- Fe15Co [Pm-3m, #221]: r²SCAN volume 11.6 Å³/atom
- Ho6CoBi2 [P-62m, #189]: r²SCAN density 9.97 g/cm³, energy above competing phases 14 meV/atom, states at Fermi level 0.54 per eV per atom
- Mn2Pb [Cmcm, #63]: r²SCAN volume 19.4 Å³/atom
- LiBeAs [P4/nmm, #129]: an optimally tuned hybrid with spin-orbit coupling calculated band gap 1.70 eV
- AgHgF3 [R3c]: r²SCAN formation energy -1.40 eV/atom
- HfTa3N6 [P21/m]: r²SCAN bulk modulus 328 GPa
- HoGaO3 [Pnma]: HSE (remark: 4f levels left out) calculated least direct gap 5.81 eV
- Bi5Fe2O12 [C2/m, #12]: r²SCAN formation energy -1.27 eV/atom
- Y12Co6Te [Im-3, #204]: r2SCAN+DMFT at 600 K with a fixed double counting, paramagnetic paramagnet's gap by DMFT 0.0 eV, mass enhancement by DMFT 1.15, electronic heat capacity coefficient γ by DMFT, per formula unit 36.0 mJ/(mol K²), largest instantaneous local moment along one axis by DMFT 1.38 μB, paramagnet's largest lasting local moment along one axis by DMFT 0.11 μB
- VMo2O6 [P42/mnm, #136]: r2SCAN+U volume 11.0 Å³/atom
- CaNi2GeAs [I4mm, #107]: r²SCAN magnetic moment 0.00 μB/atom
- Ba3S4I2 [C2/c]: r2SCAN+rVV10 formation energy -1.85 eV/atom
- half-Heusler ZrRhSb: r²SCAN magnetic moment 0.00 μB/atom
- KBa2Ga2F11 [I4/mmm, #139]: derived from G0W0@HSE06 widening of HSE06's gap by G0W0 2.87 eV
- KTe3O6F [R-3, #148]: diffusion Monte Carlo on cohesion (with LDA's fixed nodes) cohesive energy by diffusion Monte Carlo 3.57 eV per atom
- Zr2Mn3Ni [R-3m, #166]: r²SCAN volume 16.0 Å³/atom
- CuNbTe2 [P21/m, #11]: PBEsol+DMFT at 600 K with a fixed double counting, paramagnetic paramagnet's gap by DMFT 0.0 eV, mass enhancement by DMFT 1.08, electronic heat capacity coefficient γ by DMFT, per formula unit 3.9 mJ/(mol K²), instantaneous local moment by DMFT 1.726 μB, lasting local moment by DMFT 0.12 μB
- RbLiPbO3 [P21/m]: r2SCAN+rVV10 volume 15.7 Å³/atom
- hexagonal GdInO3: HSE calculated least direct gap 3.71 eV, density 7.39 g/cm³, energy above competing phases -9 meV/atom
- HfMnAl [Imma]: r²SCAN shear modulus 87 GPa, Young's modulus 206 GPa
- Co2GaGe [Fm-3m, #225]: r²SCAN bulk modulus 183 GPa
- CaVTeO6 [P-31c, #163]: r2SCANh band gap by r2SCANh 2.09 eV, excess of the least direct gap over the band gap by r2SCANh 0.01 eV
- SrV2O6 [Pbcn, #60]: HSE Young's modulus in HSE06 117 GPa, shear modulus 45.2 GPa, bulk modulus in HSE06 94 GPa
- Pd15Cu4Cd(113) [P4/mmm, #123]: r²SCAN work function 4.86 eV